Calculated properties

[PBE] (100) Sr2Pt2Cd surface in Immm, No. 71, 4.5 Å thick: work function φ = 2.97 eV